DFT results

Task: estimate the PET-OMAD-S (machine-learned potential) result for MgZnSe₂ (R3m).
Answer: bulk modulus 53 GPa

Task: estimate the PBEsol result for Ag₃In (Pmm2).
Answer: bulk modulus 102 GPa

Q: What does PET-OMAD-S (machine-learned potential) give for K4BrF3 (Pm-3m)?
A: The bulk modulus is 22 GPa.

Q: What does r²SCAN give for Li2ZnGe (F-43m)?
A: The bulk modulus is 54 GPa.

Q: What does PET-OMAD-S (machine-learned potential) give for HfMoCP (P3m1)?
A: The bulk modulus is 212 GPa.

Task: estimate the PBE result for CsCaH₃ (Pm3̄m).
Answer: bulk modulus 23 GPa

Task: estimate the PBEsol result for Lu (P6₃/mmc).
Answer: bulk modulus 50 GPa
In experiments on it, the bulk modulus is 50 GPa.

Q: What does MACE-MPA-0 (machine-learned potential) give for TiAgCuRu (P4mm)?
A: The bulk modulus is 103 GPa.